Computed values

[r2SCAN on HSE06 geometries] 4H-silicon carbide, Ga_Si center, 4H polytype, charge 0, spin 1/2, on the hexagonal site of Si, about C1 symmetry: N↑ − N↓ summed over all C atoms = 0.95 electrons, N↑ − N↓ summed over all Ga atoms = 0.02 electrons, N↑ − N↓ summed over all Si atoms = 0.03 electrons